Q: What does transition-state theory on rev-vdW-DF2//r2SCAN+rVV10 give for the reaction SiH3(NiPr2) → SiH2(NiPr2)* + H* (SiH3(NiPr2) = (diisopropylamino)silane) on clean (110) surface of molybdenum (1.12 nm² cell, gas at 10 Pa) (remark: this method missed its lab check on sticking probabilities; an upper limit; no saddle was found)?
A: The log10 of the reaction probability at 250 °C is 0.0.

Q: What does transition-state theory on optB88-vdW//r2SCAN+rVV10 give for the reaction [C2H5O]* + MoOCl4 → Cl* + [C2H5O]MoOCl3 at a full inhibitor layer of ethanol (bound by EtOH → C2H5O* + ½ H2; 6.7 per nm²) on bare TiN(100) (1.78 nm² cell, gas at 10 Pa) (remark: not checked against measurements; each molecule is taken to wait as the bound ion; from a constrained structure, not a true saddle; with estimated vibrations)?
A: The log10 of the reaction probability at 400 °C is -10.8.